r2SCAN+rVV10 gives Ge4TeSe3 in P63mc a shear modulus of 21 GPa and a Young's modulus of 52 GPa.
DFT-r2SCAN gives Sc3Ti13C8 in P-3m1, #164 a shear modulus of 68 GPa and a Young's modulus of 174 GPa.
DFT-r2SCAN gives ScNiAs in F-43m, #216 a shear modulus of 76 GPa and a Young's modulus of 189 GPa.
r2SCAN+U+rVV10 predicts that Co3Ge2O5Cl4 in Cm, #8 has a shear modulus of 25 GPa and a Young's modulus of 65 GPa.
r2SCAN+rVV10 predicts that Sr8Bi3AsTe2 in C2, #5 has a shear modulus of 22 GPa and a Young's modulus of 54 GPa.
r2SCAN+rVV10 predicts that CuHg2InSe4 in Cm, #8 has a shear modulus of 16 GPa and a Young's modulus of 44 GPa.
Experiment gives Al2O3 (R-3c) a shear modulus of 163 GPa (corundum, polycrystal, 298 K) and a Young's modulus of 400 GPa (corundum, ceramic, sintered). r2SCAN+U gives sapphire (Al2O3) a shear modulus of 165 GPa and a Young's modulus of 407 GPa.
DFT-r2SCAN gives B2 PdCu in Pm-3m, #221 a shear modulus of 49.9 GPa and a Young's modulus of 137 GPa.